First-principles data

Calculations on Co on Ti's site in tetragonal SrTiO3 [I4/mcm] (charge -1, spin 2, about C1 symmetry, nucleus: Ti with 6 O at 1.87 to 2.04 Å, 3.88 Å from the atom with the most spin) with DFT-HSE06 (remark: not checked against measurements; the ground state is unsure; some of the distortion may be the host's own) yield a quadrupole coupling constant eQV_zz/h for titanium-47 of -13.8 MHz and an electric field gradient asymmetry parameter of 0.40.
Calculations on a rhodium substitutional on titanium (Rh<sub>Ti</sub>) in rutile TiO<sub>2</sub> [No. 136] (charge +1, spin 1, about Cs symmetry, nucleus: Ti with 6 O at 1.82 to 2.16 Å, 3.66 Å from the atom with the most spin, mean of 2 alike) with DFT-HSE06 (remark: not checked against measurements) yield a quadrupole coupling constant eQV_zz/h for titanium-47 of -26.1 MHz and an electric field gradient asymmetry parameter of 0.67.